Computed values

EtCp + O → cyclo[C(CH$_2$CH$_3$)CCHCHCH] + OH (all species adsorbed on Ru(10-15)); rev-vdW-DF2 (remark: not checked against measurements); reaction energy for separately adsorbed reactants and products: 0.16 eV
clean (110) surface of AlAs, reaction Ga(CH3)3(g) → Ga(CH3)2* + CH3* (dissociative adsorption; Ga(CH3)2 goes to the As atom and CH3 to the Al atom) at two bonded surface atoms (bare Al and bare As), surface supercell of 1.36 nm²; r2SCAN+rVV10; interatomic distance of the newly created Ga-As bond in the reaction product: 2.42 Å; interatomic distance of the newly created C-Al bond in the reaction product: 1.96 Å